First-principles data

With MACE-MPA-0 (machine-learned potential), we obtain for a neutral O vacancy defect (VO) in Mg2ZrO4 (space group Fd-3m, No. 227) (relative to the pure elements, supercell of 28 atoms) an energy of formation of 6.63 eV.